DFT results

Crystal	Symmetry	System	Theory	Remark	Result
Ge (germanium)	Fd-3m, cubic	Ge recoil, E_PKA = 32.6 eV, single run, coordination 4 Ge, 144-atom box, 0 K, recoil angle ≈3° to [110] and 37° to a PKA-to-neighbor bond vector, impact parameter b = 0.2 Å for Ge 4.0 Å ahead	r²SCAN molecular dynamics	-	potential energy increase ΔU with respect to the ideal lattice after 6.09 fs 1.90 eV; potential energy increase ΔU with respect to the ideal lattice after 8.6 fs 3.73 eV; potential energy increase ΔU with respect to the ideal lattice after 12.54 fs 6.80 eV; potential energy increase ΔU with respect to the ideal lattice after 18.22 fs 7.27 eV; potential energy increase ΔU with respect to the ideal lattice after 27.14 fs 7.87 eV; potential energy increase ΔU with respect to the ideal lattice after 39.27 fs 11.61 eV
MgO (magnesia)	Fm-3m, cubic	O recoil, E_PKA = 106 eV, single run, coordination 6 Mg, 184-atom box, 0 K, recoil angle ≈3° to [100] and 3° to a PKA-to-neighbor bond vector, impact parameter b = 0.1 Å for Mg 2.1 Å ahead	PBEsol on r²SCAN geometries	not checked against measurements	highest potential energy of any trajectory frame, referenced to the ideal crystal 64.70 eV
SiO2 (silicon dioxide)	-	O recoil, α-quartz lattice, CN = 2 (Si), N_atoms = 180, T = 0 K, angle of recoil to one of the atom's bond axes (away from that neighbor) ≈ 3°, to an outward bond vector = 43°, to the c axis = 109°, impact parameter b = 1.1 Å for Si at 1.2 Å along the recoil direction, E_PKA = 18.8 eV, single run	HSE06 on r²SCAN geometries	not checked against measurements	highest potential energy of any trajectory frame, referenced to the ideal crystal 16.29 eV
SiC	F-43m	recoiling C atom, bonded to 4 Si, 184-atom cell at 0 K, kicked along [0.17 -1 0.01], 48° from pointing at a bonded neighbour, on a line that passes 0.7 Å from the C atom 4.3 Å ahead, one trajectory after a recoil of 20.6 eV	r²SCAN molecular dynamics	-	potential energy increase ΔU with respect to the ideal lattice after 2.51 fs 2.39 eV; potential energy increase ΔU with respect to the ideal lattice after 3.17 fs 3.59 eV; potential energy increase ΔU with respect to the ideal lattice after 5.3 fs 7.42 eV; potential energy increase ΔU with respect to the ideal lattice after 7.76 fs 9.78 eV; potential energy increase ΔU with respect to the ideal lattice after 10.54 fs 10.57 eV; potential energy increase ΔU with respect to the ideal lattice after 16.77 fs 13.94 eV
Si	Fd-3m	recoiling Si atom, bonded to 4 Si, 144-atom cell at 0 K, kicked about 3° off [221], 19° from pointing at a bonded neighbour, on a line that passes 0.8 Å from the Si atom 2.2 Å ahead, one trajectory after a recoil of 15.7 eV	DFT-r2SCAN	not checked against measurements	highest potential energy of any trajectory frame, referenced to the ideal crystal 13.69 eV
AlN (aluminum nitride)	P6_3mc, hexagonal	Al recoil, wurtzite phase, primary knock-on atom with 4 N nearest neighbors, 192-atom simulation cell, T = 0 K, initial velocity along [-0.51 0.89 -0.38 -1], 42° from the vector to a nearest neighbor, aimed 0.5 Å wide of the N atom 4.3 Å ahead, one 51.4 eV recoil event	RPBE on r²SCAN geometries	not checked against measurements	highest potential energy of any trajectory frame, referenced to the ideal crystal 35.05 eV
Si3N4	-	recoiling N atom, β-Si3N4 structure, off the threefold axes, bonded to 3 Si, 182-atom cell at 0 K, kicked along [0.21 -0.78 0.57 1], 27° from pointing at a bonded neighbour, on a line that passes 0.8 Å from the Si atom 1.5 Å ahead, one trajectory after a recoil of 24.8 eV	r²SCAN molecular dynamics	-	potential energy increase ΔU with respect to the ideal lattice after 25.95 fs 14.26 eV; potential energy increase ΔU with respect to the ideal lattice after 39.89 fs 16.72 eV; potential energy increase ΔU with respect to the ideal lattice after 60.31 fs 18.28 eV; potential energy increase ΔU with respect to the ideal lattice after 87.08 fs 16.49 eV; potential energy increase ΔU with respect to the ideal lattice after 130.41 fs 15.77 eV; potential energy increase ΔU with respect to the ideal lattice after 194.42 fs 15.24 eV
Al2O3 (aluminium oxide)	-	O recoil, corundum-type, 4-fold Al coordination, 190-atom cell, T = 0 K, single 32.6 eV recoil event along [1 -0.64 -0.36 -0.5], 54° from the vector to a bonded neighbor, aimed to pass 0.7 Å from the O atom 2.6 Å ahead	RPBE on r²SCAN geometries	not checked against measurements	highest potential energy of any trajectory frame, referenced to the ideal crystal 25.16 eV
Si2N2O (disilicon dinitride oxide)	-	O recoil, sinoite-type, a > b > c, coordinated by 2 Si, 200-atom cell, T = 0 K, initial velocity ~3° off [0-10], 100° from a bond vector toward a neighbor, one run at a recoil energy of 13.1 eV	PBEsol on r²SCAN geometries	not checked against measurements	highest potential energy of any trajectory frame, referenced to the ideal crystal 10.73 eV
GaAs (gallium(III) arsenide)	F-43m, cubic	As recoil, E_PKA = 13.1 eV, single run, coordination 4 Ga, 144-atom box, 0 K, recoil angle ≈3° to [100] and 52° to a PKA-to-neighbor bond vector, impact parameter b = 1.9 Å for Ga 4.3 Å ahead	RPBE on r²SCAN geometries	not checked against measurements	highest potential energy of any trajectory frame, referenced to the ideal crystal 10.24 eV
SiGe	F-43m, cubic	Si recoil, one 22.6 eV recoil event along [1 1 0.17] in a 144-atom cell at 0 K, 4-fold coordinated by Ge, launched 28° from the vector to a bonded neighbour, initial line of flight passing 0.5 Å from the Si atom 3.9 Å ahead	PBEsol on r²SCAN geometries	not checked against measurements	highest potential energy of any trajectory frame, referenced to the ideal crystal 14.67 eV
HfO2 (hafnium dioxide)	-	O recoil, monoclinic baddeleyite structure, axes a < b < c, β = 99°, bonded to 4 Hf, 192-atom cell at 0 K, kicked about 3° off the line of one of its bonds, towards that neighbour, 3° from pointing at a bonded neighbour, 53° from the c axis, on a line that passes 0.1 Å from the Hf atom 2.1 Å ahead, one trajectory after a recoil of 35.7 eV	r²SCAN molecular dynamics	the pseudopotentials are a few % off in the closest collision	potential energy increase ΔU with respect to the ideal lattice after 2.71 fs 4.89 eV; potential energy increase ΔU with respect to the ideal lattice after 3.81 fs 12.98 eV; potential energy increase ΔU with respect to the ideal lattice after 5.58 fs 31.67 eV; potential energy increase ΔU with respect to the ideal lattice after 8.49 fs 10.94 eV; potential energy increase ΔU with respect to the ideal lattice after 12.57 fs 0.93 eV; potential energy increase ΔU with respect to the ideal lattice after 18.44 fs 7.60 eV
C (carbon)	Fd-3m, cubic	C recoil, E_PKA = 61.6 eV, single run, coordination 4 C, 184-atom box, 0 K, recoil angle ≈3° to [110] and 37° to a PKA-to-neighbor bond vector, impact parameter b = 0.1 Å for C 2.5 Å ahead	r²SCAN molecular dynamics	-	potential energy increase ΔU with respect to the ideal lattice after 24.48 fs 51.89 eV; potential energy increase ΔU with respect to the ideal lattice after 35.74 fs 46.86 eV; potential energy increase ΔU with respect to the ideal lattice after 54.3 fs 42.35 eV; potential energy increase ΔU with respect to the ideal lattice after 81.19 fs 43.44 eV; potential energy increase ΔU with respect to the ideal lattice after 121.4 fs 41.25 eV; potential energy increase ΔU with respect to the ideal lattice after 180.97 fs 35.59 eV